Calculated properties

Calculations on monoclinic CaSc2Te4 (space group P2/m, monoclinic) (calculated at 600 K) with r²SCAN+rVV10 yield a lattice contribution to the thermal conductivity of 2.2 W/m-K, a lattice contribution to thermal conductivity in the isotopically pure limit of 2.2 W/m-K, a lattice thermal conductivity of a polycrystal with 100 nm grains of 1.8 W/m-K, a thermal diffusivity of the lattice of 1.7 mm²/s, a constant-volume heat capacity of 1.32 MJ/(m³ K) and a heat-capacity-weighted anharmonic phonon linewidth as a percentage of frequency of 3.8.
With HSE06+SOC, we obtain for conduction-band electrons in monoclinic CsGaHP3O10 (space group C2, monoclinic) a Seebeck coefficient at 600 K and a carrier concentration of 1e+18 cm⁻³ of -490 μV/K, a Seebeck coefficient at 600 K and a carrier concentration of 1e+19 cm⁻³ of -295 μV/K and a Seebeck coefficient at 600 K and a carrier concentration of 1e+20 cm⁻³ of -121 μV/K.
Calculations on orthorhombic Ti4GeSi7 (space group I2_12_12_1, orthorhombic) with r²SCAN yield a highest lattice vibrational frequency of 428 cm^-1, a ⟨ωph⟩ of 267 cm^-1, a Debye temperature ΘD based on the mean phonon frequency ⟨ω⟩ of 513 K, a widest gap in the phonon density of states of 7 cm^-1, a vibrational zero-point energy of 49.7 meV atom⁻¹ and a specific heat cv at 298 K of 0.562 J g⁻¹ K⁻¹.
Calculations on rhombohedral Al2S3 (aluminium sulfide) (space group R-3c, rhombohedral) with r²SCAN yield a band center of the strongest IR absorption of 359 cm^-1, a maximum IR mode intensity of 1654 km/mol, a sum of infrared (IR) band intensities of 3843 km/mol and a maximum polar-mode LO frequency ωLO of 487 cm^-1.
Calculations on rhombohedral HfSe2 (hafnium diselenide) (space group R-3m, rhombohedral) (calculated at 600 K) with r²SCAN+rVV10 yield a median group velocity of heat-carrying phonons along the direction of lowest thermal conductivity of 1.5 km s⁻¹ and a median lifetime of phonons carrying heat along the worst-conducting direction of 32 ps.
With HSE06+SOC, we obtain for tetragonal Pt5InP (space group P4/mmm, tetragonal) an undoped Seebeck coefficient α at 300 K (scattering rate ∝ DOS) of 4 μV/K, an undoped Seebeck coefficient α at 600 K (scattering rate ∝ DOS) of 4 μV/K and an undoped Seebeck coefficient α at 900 K (scattering rate ∝ DOS) of 5 μV/K.
Calculations on tetragonal Y5MgAg4 (space group P4/mmm, tetragonal) with r²SCAN yield an rms Fermi velocity √⟨v_F²⟩ of 0.48 ×10⁶ m/s, a logarithmic average phonon frequency ω_log of 9.7 meV, an α²F(ω)/ω-weighted RMS phonon energy of 13 meV, a product λ⟨ω²⟩ of electron-phonon coupling strength and mean-square phonon energy of 67 meV², a λ-weighted median phonon energy of 9.2 meV and a maximum phonon energy of 29 meV.
Calculations on Sr2Ta2O7 (space group Cmc21) with r²SCAN yield an index of refraction for a-polarized light of 2.060, a n (E ∥ b) of 1.978 and a n (E ∥ c) of 2.053.